Calculated properties

| crystal | case | method | remark | result |
|---|---|---|---|---|
| the gas-phase reaction [Ag(NEtMe)]2 → 2 Ag(NEtMe) | - | ωB97M(2)//PBE0-D3(BJ) | not checked against measurements | ΔH_298K of dissociation 215.3 kJ mol⁻¹ |
| gas-phase reaction [MoEt4]2 → 2 MoEt4 | - | r2SCAN-D4//PBE0-D3(BJ) | not checked against measurements; a ground state's spin is unsure; the dimer is a loose pair | ΔH_298K of dissociation 16.5 kJ mol⁻¹ |
| gas-phase reaction [V(OMe)4]2 → 2 V(OMe)4 | - | ωB97M(2)//PBE0-D3(BJ) | not checked against measurements; a ground state's spin is unsure | ΔH_298K of dissociation 121.6 kJ mol⁻¹ |
| the gas-phase reaction [CaH2]2 → 2 CaH2 | - | ωB97M-V//PBE0-D3(BJ) | not checked against measurements | ΔH_298K of dissociation 214.2 kJ mol⁻¹; Gibbs free energy of reaction at 298 K and 1 bar 167 kJ mol⁻¹; Gibbs free energy of reaction at 500 K and 1 bar 135 kJ mol⁻¹; Gibbs free energy of reaction at 700 K and 1 bar 104 kJ mol⁻¹ |
| gas-phase reaction [BFCl2]2 → 2 BFCl2 | - | CCSD(T)//PBE0-D3(BJ) | not checked against measurements; the dimer is a loose pair | ΔH_298K of dissociation 5.7 kJ mol⁻¹ |
| gas-phase reaction [ZnH(OiPr)]2 → 2 ZnH(OiPr) | - | PBE0-D3(BJ) | not checked against measurements | ΔH_298K of dissociation 160.9 kJ mol⁻¹; ΔS of reaction at T = 298 K and p = 1 bar 173 J/(mol K) |
| gas-phase reaction [Mo(OH)5]2 → 2 Mo(OH)5 | - | ωB97M-V//PBE0-D3(BJ) | not checked against measurements; a ground state's spin is unsure | ΔH_298K of dissociation 80.5 kJ mol⁻¹; Gibbs free energy of reaction at 298 K and 1 bar 15 kJ mol⁻¹; Gibbs free energy of reaction at 500 K and 1 bar -30 kJ mol⁻¹; Gibbs free energy of reaction at 700 K and 1 bar -73 kJ mol⁻¹ |
| gas-phase reaction [BH2F]2 → 2 BH2F | - | PBE0-D3(BJ) | not checked against measurements | ΔH_298K of dissociation 84.3 kJ mol⁻¹; ΔS of reaction at T = 298 K and p = 1 bar 165 J/(mol K) |
| gas-phase reaction [Mg(acac)2]2 → 2 Mg(acac)2 | acac: acetylacetonato | PBE0-D3(BJ) | not checked against measurements | ΔH_298K of dissociation 120.0 kJ mol⁻¹; ΔS of reaction at T = 298 K and p = 1 bar 195 J/(mol K) |
| gas-phase reaction [BH2(SMe)]2 → 2 BH2(SMe) | - | ωB97M(2)//PBE0-D3(BJ) | not checked against measurements | ΔH_298K of dissociation 81.5 kJ mol⁻¹ |
| gas-phase reaction [MgH2]2 → 2 MgH2 | - | PBE0-D3(BJ) | not checked against measurements | ΔH_298K of dissociation 133.5 kJ mol⁻¹; ΔS of reaction at T = 298 K and p = 1 bar 117 J/(mol K) |
| gas-phase reaction [MoH4]2 → 2 MoH4 | - | ωB97M(2)//PBE0-D3(BJ) | not checked against measurements; far from the other functionals | ΔH_298K of dissociation 269.9 kJ mol⁻¹ |
| gas-phase reaction [AlFCl2]2 → 2 AlFCl2 | - | CCSD(T)//PBE0-D3(BJ) | - | ΔH_298K of dissociation 191.4 kJ mol⁻¹ |
| the gas-phase reaction Cu4Cl4 → 4 CuCl | - | r2SCAN-D4//PBE0-D3(BJ) | not checked against measurements | dissociation enthalpy (T = 298 K) 839.2 kJ mol⁻¹ |
| the gas-phase reaction [MnCl2]2 → 2 MnCl2 | - | ωB97M-V//PBE0-D3(BJ) | not checked against measurements; spin-contaminated; a ground state's spin is unsure | ΔH_298K of dissociation 149.2 kJ mol⁻¹; Gibbs free energy of reaction at 298 K and 1 bar 101 kJ mol⁻¹; Gibbs free energy of reaction at 500 K and 1 bar 66 kJ mol⁻¹; Gibbs free energy of reaction at 700 K and 1 bar 32 kJ mol⁻¹ |
| gas-phase reaction Rh2Cl2(PF3)4 → 2 RhCl(PF3)2 | - | PBE0-D3(BJ) | not checked against measurements | dissociation enthalpy (T = 298 K) 223.7 kJ mol⁻¹; molar reaction entropy at 298 K, 1 bar 194 J/(mol K) |